Computed values

MgSrAsCl in R3m, rhombohedral / PBEsol / volume per atom 27 Å³/atom